First-principles data

compound; space group; case; method; remark; segregation energy per Cl atom from the bulk to the relaxed fracture surface (negative for an embrittler) [eV]; relative change in relaxed work of separation with respect to the pure crystal [%]; energy per unit cross-sectional area to cleave into two relaxed surfaces [J m⁻²]
hexagonal TaN; #187; (10-10) cleavage with Cl replacing N atoms at the fracture plane, WC structure type, 2.95 Cl/nm² = 1 per 4 primitive 2D cells, no net cell charge, interplanar spacing at the cut 1.70 Å, terminations N and Ta on the two faces; RPBE on rescaled r²SCAN geometries; "not checked against measurements; may be of another magnetic state; the clean faces are a reconstruction, which may need heat to form"; -5.38; -85.6; 0.420